MgZn$_3$Se$_4$ (Pmn2$_1$) was studied in r2SCAN+rVV10, where its mean atomic volume equals 23.3 Å^3/atom.